Calculated properties

a 5-layer stack of BN in Ab Bc Ca Ac Ba stacking (sites lettered from the bottom, anions in capitals) was studied in rev-vdW-DF2 with spin-orbit coupling (remark: not checked against measurements), where its atom-averaged electrostatic potential of layer 2 minus that of layer 1 (counting from the bottom) equals 162.8 mV, its atom-averaged electrostatic potential of layer 3 minus that of layer 2 (counting from the bottom) equals 141.0 mV, its atom-averaged electrostatic potential of layer 4 minus that of layer 3 (counting from the bottom) equals -1.5 mV and its atom-averaged electrostatic potential of layer 5 minus that of layer 4 (counting from the bottom) equals -160.8 mV.
Within optB86b-vdW, 5-ML MoS2 with AbA/BaB/AcA/CbC/BcB interlayer registry (stacking sequence read from the bottom up, capital letters denote anions) (remark: not checked against measurements) is found to have an atom-averaged electrostatic potential of layer 2 minus that of layer 1 (counting from the bottom) of 7.9 mV, an atom-averaged electrostatic potential of layer 3 minus that of layer 2 (counting from the bottom) of -57.8 mV, an atom-averaged electrostatic potential of layer 4 minus that of layer 3 (counting from the bottom) of -59.3 mV and an atom-averaged electrostatic potential of layer 5 minus that of layer 4 (counting from the bottom) of -9.1 mV.
a 5-layer stack of WSe2 in AbA BcB CaC BcB CaC stacking (stacking sequence read from the bottom up, capital letters denote anions) was studied in rev-vdW-DF2 (remark: not checked against measurements), where its atom-averaged electrostatic potential of layer 2 minus that of layer 1 (counting from the bottom) equals -42.7 mV, its atom-averaged electrostatic potential of layer 3 minus that of layer 2 (counting from the bottom) equals -51.4 mV, its atom-averaged electrostatic potential of layer 4 minus that of layer 3 (counting from the bottom) equals 50.0 mV and its atom-averaged electrostatic potential of layer 5 minus that of layer 4 (counting from the bottom) equals -60.7 mV.
a 5-layer stack of WS2 in AbA BcB CbC BcB AbA stacking (stacking sequence read from the bottom up, capital letters denote anions) was studied in LDA (remark: not checked against measurements), where its atom-averaged electrostatic potential of layer 2 minus that of layer 1 (counting from the bottom) equals -66.2 mV, its atom-averaged electrostatic potential of layer 3 minus that of layer 2 (counting from the bottom) equals -1.0 mV, its atom-averaged electrostatic potential of layer 4 minus that of layer 3 (counting from the bottom) equals 1.0 mV and its atom-averaged electrostatic potential of layer 5 minus that of layer 4 (counting from the bottom) equals 66.2 mV.